When TiTaFe4SnGe (P4/mmm) is calculated with r2SCAN, the largest site-resolved magnetic moment is 1.85 μ_B, the magnetization is 0.00 T and the magnitude of the spin polarisation of the Fermi-level density of states is 0.00 %.

When Mn4OsIr2Ga (Pmm2) is calculated with r2SCAN, the mass per unit volume is 12.95 g cm⁻³, the signed distance to the hull of all other phases (positive above) is 53 meV atom⁻¹, the cohesive energy of the solid is 5.08 eV/atom and the Fermi-level density of states is 0.40 per eV per atom.

When Hf4Mo3Mn5 (P-6m2) is calculated with PBEsol, the ΔEf is -0.16 eV/atom.

We ran a test of r2SCAN+U's magnetic order (no splitting calculated) on TaMo2O6 (P-421m) (remark: not an altermagnet) and found that its HSE06-calculated average altermagnetic (AM) splitting of opposite-spin bands is 0.000 eV.

We ran r2SCAN on Ni2TaSi (I4/mmm) and found that its mass per unit volume is 10.78 g cm⁻³, its signed distance to the hull of all other phases (positive above) is 274 meV atom⁻¹, its cohesive energy of the solid is 5.84 eV/atom and its Fermi-level density of states is 0.67 per eV per atom.

When Ta2ReMn (Fm-3m) (double counting: fixed, bands: r2scan, kelvin: 600) is calculated with r2SCAN+DMFT at 600 K with a fixed double counting, paramagnetic, the charge gap of the paramagnetic DMFT solution is 0.0 eV, the DMFT quasiparticle mass enhancement m*/mb is 1.07, the linear specific-heat coefficient γ (DMFT, per f.u.) is 2.9 mJ/(mol K²), the long-time μ_loc (DMFT) is 0.00 μ_B and the maximum DMFT instantaneous local moment √⟨m_z²⟩ is 1.70 μ_B.

When CaCuCoF7 (C2/c) is calculated with HSE06, the largest site-resolved magnetic moment is 3.12 μ_B, the magnetization is 0.00 T and the energy of the lowest non-ferromagnetic order relative to the ferromagnetic state is -19 meV per magnetic atom.

We ran HSE06 on Ni2FeSbO6 (R3) and found that its largest site-resolved magnetic moment is 3.99 μ_B, its magnetization is 0.56 T and its energy of the lowest non-ferromagnetic order relative to the ferromagnetic state is -37 meV per magnetic atom.

We ran r2SCAN+U on CoPtGa2O6 (Pna21) and found that its net magnetization is 0.00 Bohr magnetons per atom.

We ran r2SCAN on ZrFe3Co8Al4 (I4/mmm) and found that its net magnetization is 1.00 Bohr magnetons per atom.

When CoMnN2 (I-42d) is calculated with r2SCAN, the largest site-resolved magnetic moment is 2.22 μ_B, the magnetization is 0.00 T and the magnitude of the spin polarisation of the Fermi-level density of states is 97 %.

When CsMn2SbBr2 (P-42m) is calculated with r2SCAN+rVV10, the ΔEf is -1.01 eV/atom.

We ran r2SCAN+rVV10 on HfSnWSe6 (P1) and found that its cell volume per atom is 24.8 Å³/atom.

When CaWS4 (I41/a) is calculated with r2SCAN, the net magnetization is 0.00 Bohr magnetons per atom.

We ran r2SCAN on Hf2B (Pmn21) and found that its net magnetization is 0.00 Bohr magnetons per atom.

We ran PET-OMat, harmonic, on a structure that the potential relaxed and DFT didn't on MgRu2O5 (Pmn21) and found that its MLIP-predicted lowest ω_opt(Γ) (< 0 if imaginary) is 20 cm⁻¹, its ω_max(Γ) (MLIP, no LO-TO splitting) is 676 cm⁻¹, its MLIP-predicted frequency of the softest cell-doubling mode (negative for an unstable mode) is 10 cm⁻¹, its imaginary soft-mode frequency from an ML potential (most negative value, 0 if none) is 0 cm⁻¹, its highest phonon frequency from a machine-learned interatomic potential is 676 cm⁻¹ and its average vibrational frequency calculated with a machine-learned force field is 392 cm⁻¹.

We ran r2SCAN+rVV10 on Mg3SbP (C2/m) and found that its mass per unit volume is 3.01 g cm⁻³, its signed distance to the hull of all other phases (positive above) is 14 meV atom⁻¹ and its cohesive energy of the solid is 3.00 eV/atom.

We ran r2SCAN+rVV10 on ZrTaVO7 (P21/m) and found that its mass per unit volume is 4.92 g cm⁻³ and its cohesive energy of the solid is 7.00 eV/atom.

We ran r2SCAN+U on Na3Ru3Mo5O24 (P1) and found that its cell volume per atom is 12.3 Å³/atom.

When FeGa2Sn (P4/mmm) is calculated with r2SCAN, the ΔEf is 0.00 eV/atom.

We ran r2SCAN on Y3FeAl3Si2 (P-62m) and found that its ΔEf is -0.65 eV/atom.

We ran r2SCAN on Cr2Mn3SiC (Fd-3m) and found that its mass per unit volume is 6.13 g cm⁻³, its cohesive energy of the solid is 4.18 eV/atom and its Fermi-level density of states is 0.679 per eV per atom.

When CaMnAl2O6 (P21/c) is calculated with r2SCAN+U, the ΔEf is -2.96 eV/atom.

We ran r2SCAN on the (131) YSc5N6 surface (C2/m) and found that its VBM depth below vacuum is 3.55 eV.

We ran r2SCAN on ScNi2Al (P63/mmc) and found that its cell volume per atom is 14.3 Å³/atom.

We ran r2SCAN+rVV10 on TiCu4As2P2 (R-3m) and found that its cell volume per atom is 15.7 Å³/atom.

We ran r2SCAN on Si2BAs (Pna21) and found that its cell volume per atom is 16.2 Å³/atom.

When MnCoAs (F-43m) is calculated with r2SCAN, the largest site-resolved magnetic moment is 3.45 μ_B, the magnetization is 0.82 T, the magnitude of the spin polarisation of the Fermi-level density of states is 98 % and the energy of the lowest non-ferromagnetic order relative to the ferromagnetic state is 105.8 meV per magnetic atom.

When Sn2RuSe6 (Pm) is calculated with r2SCAN+rVV10, the net magnetization is 0.00 Bohr magnetons per atom.

When ordered NaCd0.5Zn0.5Br2 (I-42m) is calculated with r2SCAN, the ΔEf is -1.05 eV/atom.

When AgNiF4 (I41md) is calculated with HSE06, the HSE06-calculated average altermagnetic (AM) splitting of opposite-spin bands is 0.045 eV.

We ran r2SCAN on Na3NbO4 (I-42m) and found that its mass per unit volume is 2.96 g cm⁻³ and its cohesive energy of the solid is 5.00 eV/atom. Measurements on Na3NbO4 (cubic) find a density of 3.83 g/cm³.